{"compound": "K8CaTe6", "space_group": "I-42m", "method": "r2SCAN+rVV10", "plasma frequency [eV]": 2.11, "square root of the mean-square Fermi velocity [×10⁵ m/s]": 3.66, "ρ0λ product [×10⁻¹⁶ Ω m²]": 119, "plasma frequency along the direction where it is lowest [eV]": 0.25, "Drude plasma energy (maximum over directions) [eV]": 3.65, "product of resistivity and electron mean free path along the most favourable axis [×10⁻¹⁶ Ω m²]": 48.5}
{"compound": "Ni3RhGe2", "space_group": "Pmc21", "method": "r²SCAN", "plasma frequency [eV]": 2.74, "square root of the mean-square Fermi velocity [×10⁵ m/s]": 3.36, "ρ0λ product [×10⁻¹⁶ Ω m²]": 23.7, "plasma frequency along the direction where it is lowest [eV]": 1.96, "Drude plasma energy (maximum over directions) [eV]": 3.39, "product of resistivity and electron mean free path along the most favourable axis [×10⁻¹⁶ Ω m²]": 16.3}
{"compound": "HfVInC", "space_group": "P-6m2", "method": "r²SCAN", "plasma frequency [eV]": 2.70, "square root of the mean-square Fermi velocity [×10⁵ m/s]": 3.74, "ρ0λ product [×10⁻¹⁶ Ω m²]": 28.6, "plasma frequency along the direction where it is lowest [eV]": 1.18, "Drude plasma energy (maximum over directions) [eV]": 3.20, "product of resistivity and electron mean free path along the most favourable axis [×10⁻¹⁶ Ω m²]": 20.5}
{"compound": "Cu8Sn", "space_group": "I4/mmm", "method": "r²SCAN", "plasma frequency [eV]": 7.46, "square root of the mean-square Fermi velocity [×10⁵ m/s]": 9.67, "ρ0λ product [×10⁻¹⁶ Ω m²]": 8.97, "plasma frequency along the direction where it is lowest [eV]": 7.40, "Drude plasma energy (maximum over directions) [eV]": 7.57, "product of resistivity and electron mean free path along the most favourable axis [×10⁻¹⁶ Ω m²]": 8.41}
{"compound": "PtZn6Ga12", "space_group": "R-3", "method": "r²SCAN", "plasma frequency [eV]": 5.28, "square root of the mean-square Fermi velocity [×10⁵ m/s]": 7.73, "ρ0λ product [×10⁻¹⁶ Ω m²]": 14.5, "plasma frequency along the direction where it is lowest [eV]": 4.97, "Drude plasma energy (maximum over directions) [eV]": 5.86, "product of resistivity and electron mean free path along the most favourable axis [×10⁻¹⁶ Ω m²]": 12.3}
{"compound": "Y4CSeS2", "space_group": "P2/m", "method": "r²SCAN", "plasma frequency [eV]": 3.41, "square root of the mean-square Fermi velocity [×10⁵ m/s]": 5.80, "ρ0λ product [×10⁻¹⁶ Ω m²]": 25.9, "plasma frequency along the direction where it is lowest [eV]": 2.93, "Drude plasma energy (maximum over directions) [eV]": 3.80, "product of resistivity and electron mean free path along the most favourable axis [×10⁻¹⁶ Ω m²]": 21.3}
{"compound": "Pd4Zn3Si", "space_group": "I4/mmm", "method": "r²SCAN", "plasma frequency [eV]": 6.78, "square root of the mean-square Fermi velocity [×10⁵ m/s]": 8.08, "ρ0λ product [×10⁻¹⁶ Ω m²]": 9.11, "plasma frequency along the direction where it is lowest [eV]": 6.47, "Drude plasma energy (maximum over directions) [eV]": 7.38, "product of resistivity and electron mean free path along the most favourable axis [×10⁻¹⁶ Ω m²]": 9.05}
{"compound": "FeRh2Ir", "space_group": "I4/mmm", "method": "r²SCAN", "plasma frequency [eV]": 2.83, "square root of the mean-square Fermi velocity [×10⁵ m/s]": 2.79, "ρ0λ product [×10⁻¹⁶ Ω m²]": 18.7, "plasma frequency along the direction where it is lowest [eV]": 2.74, "Drude plasma energy (maximum over directions) [eV]": 2.99, "product of resistivity and electron mean free path along the most favourable axis [×10⁻¹⁶ Ω m²]": 16.1}
{"compound": "La4YMg3", "space_group": "P4/mmm", "method": "r²SCAN", "plasma frequency [eV]": 2.57, "square root of the mean-square Fermi velocity [×10⁵ m/s]": 3.32, "ρ0λ product [×10⁻¹⁶ Ω m²]": 27.0, "plasma frequency along the direction where it is lowest [eV]": 0.99, "Drude plasma energy (maximum over directions) [eV]": 3.07, "product of resistivity and electron mean free path along the most favourable axis [×10⁻¹⁶ Ω m²]": 19.1}
{"compound": "Y2AgAu3Zn4", "space_group": "P-4m2", "method": "r²SCAN", "plasma frequency [eV]": 5.49, "square root of the mean-square Fermi velocity [×10⁵ m/s]": 7.01, "ρ0λ product [×10⁻¹⁶ Ω m²]": 11.7, "plasma frequency along the direction where it is lowest [eV]": 4.22, "Drude plasma energy (maximum over directions) [eV]": 6.03, "product of resistivity and electron mean free path along the most favourable axis [×10⁻¹⁶ Ω m²]": 9.83}
{"compound": "Ba2ZnSn3", "space_group": "Fmmm", "method": "r²SCAN", "plasma frequency [eV]": 2.97, "square root of the mean-square Fermi velocity [×10⁵ m/s]": 5.04, "ρ0λ product [×10⁻¹⁶ Ω m²]": 31.6, "plasma frequency along the direction where it is lowest [eV]": 1.28, "Drude plasma energy (maximum over directions) [eV]": 3.79, "product of resistivity and electron mean free path along the most favourable axis [×10⁻¹⁶ Ω m²]": 20.3}
{"compound": "TmIrSn", "space_group": "P-62m", "method": "r²SCAN", "plasma frequency [eV]": 3.65, "square root of the mean-square Fermi velocity [×10⁵ m/s]": 4.03, "ρ0λ product [×10⁻¹⁶ Ω m²]": 17.4, "plasma frequency along the direction where it is lowest [eV]": 2.99, "Drude plasma energy (maximum over directions) [eV]": 4.71, "product of resistivity and electron mean free path along the most favourable axis [×10⁻¹⁶ Ω m²]": 10.7}
{"compound": "Sc6IrSe2", "space_group": "P-62m", "method": "r²SCAN", "plasma frequency [eV]": 1.82, "square root of the mean-square Fermi velocity [×10⁵ m/s]": 1.64, "ρ0λ product [×10⁻¹⁶ Ω m²]": 27.4, "plasma frequency along the direction where it is lowest [eV]": 1.38, "Drude plasma energy (maximum over directions) [eV]": 2.47, "product of resistivity and electron mean free path along the most favourable axis [×10⁻¹⁶ Ω m²]": 17.1}
{"compound": "MgInSn4", "space_group": "C2/m", "method": "r²SCAN", "plasma frequency [eV]": 7.37, "square root of the mean-square Fermi velocity [×10⁵ m/s]": 10.9, "ρ0λ product [×10⁻¹⁶ Ω m²]": 10.5, "plasma frequency along the direction where it is lowest [eV]": 6.49, "Drude plasma energy (maximum over directions) [eV]": 7.84, "product of resistivity and electron mean free path along the most favourable axis [×10⁻¹⁶ Ω m²]": 9.38}
{"compound": "ordered Zr0.75Ti0.25Zn", "space_group": "P4/mmm", "method": "r²SCAN", "plasma frequency [eV]": 1.60, "square root of the mean-square Fermi velocity [×10⁵ m/s]": 3.10, "ρ0λ product [×10⁻¹⁶ Ω m²]": 62.5, "plasma frequency along the direction where it is lowest [eV]": 1.36, "Drude plasma energy (maximum over directions) [eV]": 1.71, "product of resistivity and electron mean free path along the most favourable axis [×10⁻¹⁶ Ω m²]": 56.1}
{"compound": "CeYCu2Si2", "space_group": "P-3m1", "method": "r²SCAN", "plasma frequency [eV]": 2.24, "square root of the mean-square Fermi velocity [×10⁵ m/s]": 3.06, "ρ0λ product [×10⁻¹⁶ Ω m²]": 36.9, "plasma frequency along the direction where it is lowest [eV]": 1.17, "Drude plasma energy (maximum over directions) [eV]": 2.62, "product of resistivity and electron mean free path along the most favourable axis [×10⁻¹⁶ Ω m²]": 28.4}